Simulation summary

According to r2SCAN shifted to the HSE06 gap, Na5Er4Si4O16F (space group I-4) (remark: 4f levels left out) has a threshold energy for direct absorption of 1 per micrometer of 7.07 eV, a calculated blueshift of the absorption onset from the bandgap of 0.34 eV, a threshold energy for direct absorption of 10 per micrometer of 7.88 eV, a linear absorption coefficient (direct transitions, 589 nm) of 0.00 per μm and a maximum theoretical PV efficiency for a 0.5-micrometer-thick absorber (direct absorption only) of 0.0 %.

At the r2SCAN+U shifted to the HSE06 gap level, CrO6Sr2V (space group Fm-3m, No. 225) shows a linear absorption coefficient (direct transitions, 589 nm) of 0.00 per μm and a maximum theoretical PV efficiency for a 0.5-micrometer-thick absorber (direct absorption only) of 7.4 %.

According to r2SCAN+rVV10, Ni5SbSe2 (space group I4/mmm) has an absorption cross section per unit volume of a small sphere in water from 400 to 700 nm of 27 μm²/μm³ and an absorption cross section per unit volume of a small sphere in water from 700 to 1350 nm of 4.8 μm²/μm³.

According to r2SCAN, CuGdSSe2Sn (space group Cmcm, No. 63) has a calculated energy band gap of 1.34 eV.

At the r2SCAN level, BaS2SeTi (space group C2221, No. 20) shows a Ba 5d PDOS at EF (states/eV/Ba atom) of 0.001, a Ti 3d PDOS at EF (states/eV/Ti atom) of 0.012, a Se 4p PDOS at EF (states/eV/Se atom) of 0.020 and a S 3p PDOS at EF (states/eV/S atom) of 0.012.

At the r2SCAN level, ClCuLaNb2O7 (space group P4/mmm, No. 123) shows an E_above_hull of 47 meV atom⁻¹, an E_coh of 6.16 eV/atom and a crystallographic density Dx of 5.07 g/cm^3.

According to r2SCAN+rVV10, FrRb2Br3 (space group P-3m1) has a Vzz at the Fr nucleus of -10.9 ×10²¹ V/m², a Fr-site field-gradient asymmetry parameter of 0.00, a Vzz at the Rb nucleus of 0.72 ×10²¹ V/m², a Rb-site field-gradient asymmetry parameter of 0.00, a Rb quadrupolar coupling constant CQ (absolute value) of 2.33 MHz and a highest pure quadrupole resonance frequency of rubidium of 1.16 MHz.

At the r2SCAN level, ScSiV (space group P4/nmm, No. 129) shows an atomic volume of 16.6 Å³/atom.

At the r2SCAN level, AgGa8Pd2 (space group C2/m, No. 12) shows a plasma energy of 5.11 eV, a root-mean-square Fermi velocity of 8.30 ×10⁵ m/s, a ρλ of 16.8 ×10⁻¹⁶ Ω m², a ħω_p,min of 3.92 eV, a maximum plasma frequency of 5.75 eV and a product of bulk resistivity and mean free path (ρ0λ) along the optimal axis of 13.6 ×10⁻¹⁶ Ω m².

According to r2SCAN+rVV10, Ba4CuMgRh2 (space group P-6m2, No. 187) has a calculated energy band gap of 0.00 eV.

According to r2SCAN shifted to the HSE06 gap, Al2FeSe4 (space group I-4, No. 82) has a long-wavelength refractive index of 2.20, an electronic dielectric constant of 4.85, an index of refraction at 589 nm of 2.28, an optical anisotropy Δn in the long-wavelength limit of 0.009, a Δn at 589 nm of 0.010 and an Abbe number of 20.

According to r2SCAN+rVV10, CeCl8Cu2Pb (space group P-1, No. 2) has a N(EF) with SOC of 0.78 per eV per atom.

At the r2SCAN level, P4Ru4Zr3 (space group Immm, No. 71) shows an unscreened Drude plasma frequency ħω_p of 3.31 eV, a lowest bare plasma energy over all polarisations of 2.37 eV, a lowest plasmon energy of 21.29 eV, a solar absorptance at zero transmittance of 47 %, a T_vis of a 10 nm film of 23 % and a hyperbolic bandwidth of 0.00 eV.

At the r2SCAN level, C14 Be2Mo shows a R(450 nm) of 59 %, a R(550 nm) of 58 %, a R(633 nm) of 62 % and a R(650 nm) of 62 %.

At the r2SCAN+rVV10 level, CaSe2Sn (space group P4/nmm, No. 129) shows a calculated energy band gap of 0.45 eV.

According to r2SCAN+rVV10, KTl2USe4 (space group P2/m) has an electron effective mass mn* (density of states) of 10 m0, a NC (300 K) of 8.1e+20 cm⁻³, an energy offset of the next same-spin conduction band of 0.00 eV, an effective mass of a hole (m*h) of 1.2 m0, a valence-band density-of-states effective mass of 1.8 m0 and a NV (300 K) of 5.8e+19 cm⁻³.

At the r2SCAN level, the 237Np Mössbauer spectrum of Ba2NpTiO6 (space group Fm-3m) shows an isomer shift (IS) at the Np site relative to NpAl2 of -13 mm/s.

At the r2SCAN+rVV10 level, C13H8Br2INO (space group P-1, No. 2) shows an electron effective mass mn* (density of states) of 7.6 m0, a NC (300 K) of 5.3e+20 cm⁻³, an energy difference between the first and second conduction bands of 0.26 eV, an effective mass of a hole (m*h) of 2.9 m0, a valence-band density-of-states effective mass of 5.7 m0 and a NV (300 K) of 3.4e+20 cm⁻³.

At the r2SCAN level, CuHf2Pd9 (space group P4/mmm, No. 123) shows an average Hf Bader charge of 1.85 e, an average Pd Bader charge of -0.44 e and an average Cu Bader charge of 0.26 e.

According to HSE06, AcGaHfO5 (space group C2/c, No. 15) has a calculated smallest direct gap of 5.58 eV, a calculated SOC-corrected band gap of 5.50 eV and a calculated lowest direct bandgap including spin-orbit interaction of 5.50 eV.

At the r2SCAN level, Cr2Te4V (space group Cm, No. 8) shows a magnetic moment on the vanadium atom of 2.31 Bohr magnetons.

At the r2SCAN+rVV10 level, LaCuPI (space group R-3m) shows a calculated smallest direct gap of 1.28 eV and a calculated SOC-corrected band gap of 0.97 eV.

At the r2SCAN level, Rh3Si2Sr (space group Imma, No. 74) shows an ε2^inter(0.5 eV) of 34, an ε2^inter(0.75 eV) of 19, an ε2^inter(1 eV) of 15, an ε2^inter(1.25 eV) of 21, an ε2^inter(1.5 eV) of 21 and an ε2^inter(2 eV) of 15.

At the r2SCAN level, Mg2S4Zr (space group Cmcm, No. 63) shows an electron effective mass mn* (density of states) of 0.41 m0, a NC (300 K) of 6.5e+18 cm⁻³, an energy difference between the first and second conduction bands of 0.48 eV, an effective mass of a hole (m*h) of 0.88 m0, a valence-band density-of-states effective mass of 1.7 m0 and a NV (300 K) of 5.6e+19 cm⁻³.

At the r2SCAN+rVV10 level, Ba2Bi4Zn3 (space group Cmce, No. 64) shows a plasma energy of 2.86 eV, a root-mean-square Fermi velocity of 5.35 ×10⁵ m/s, a ρλ of 39.1 ×10⁻¹⁶ Ω m², a ħω_p,min of 1.21 eV, a maximum plasma frequency of 4.44 eV and a product of bulk resistivity and mean free path (ρ0λ) along the optimal axis of 19.3 ×10⁻¹⁶ Ω m².

At the r2SCAN level, CuGaPtRh (space group F-43m, No. 216) shows a R(450 nm) of 50 %, a R(550 nm) of 56 %, a R(633 nm) of 56 % and a R(650 nm) of 54 %.

At the r2SCAN+rVV10 level, Rb2PdI2Br4 (space group I4/mmm) shows a hydrostatic pressure coefficient of the energy gap of -192 meV/GPa, a calculated derivative of the band gap with respect to ln V of 3.67 eV, a calculated dE_g^dir/d ln V of 2.50 eV and a hydrostatic bulk modulus of 19.1 GPa.

According to r2SCAN, CoNbTi (space group Cmcm, No. 63) has a magnetic moment on the titanium atom of -0.25 Bohr magnetons, a magnetic moment on the niobium atom of -0.05 Bohr magnetons and a magnetic moment on the cobalt atom of 1.49 Bohr magnetons.

According to r2SCAN, CuMgP (space group P-62m, No. 189) has a formation energy per atom of -0.50 eV/atom.

According to r2SCAN, Ag3BaSn (space group I4mm, No. 107) has an unscreened Drude plasma frequency ħω_p of 3.37 eV, a lowest bare plasma energy over all polarisations of 3.24 eV, a lowest plasmon energy of 8.19 eV, a plasmonic figure of merit −ε′/ε″ at 633 nm of 0.08, a solar absorptance at zero transmittance of 43 % and a T_vis of a 10 nm film of 25 %.

At the r2SCAN+rVV10 level, Ag3Te4Zr (space group P-43m, No. 215) shows an ε2^inter(0.5 eV) of 12, an ε2^inter(0.75 eV) of 3.7, an ε2^inter(1 eV) of 4.7, an ε2^inter(1.25 eV) of 2.9, an ε2^inter(1.5 eV) of 1.3 and an ε2^inter(2 eV) of 0.11.

According to r2SCAN, AgAu6Zn6 (space group P6/mmm, No. 191) has a Vzz at the Zn nucleus of 2.61 ×10²¹ V/m², a Zn-site field-gradient asymmetry parameter of 0.46, a Zn quadrupolar coupling constant CQ (absolute value) of 7.71 MHz and a highest pure quadrupole resonance frequency of zinc of 2.23 MHz.